DFT results

According to r²SCAN, La2Pd4InAl3 (space group P-4m2, #115) has a width of the energy range where the principal components of Re ε differ in sign of 0.00 eV and a ⟨ε_2^inter⟩ (800–2500 nm) of 42.